Calculations on SrPbBiTaO6 [Amm2] (Amm2 order with 0% unlike pairs) with SevenNet-0 (machine-learned potential) yield a relative energy vs. the Amm2 ordering with 100% heteroatomic pairs of -6.136 meV/atom.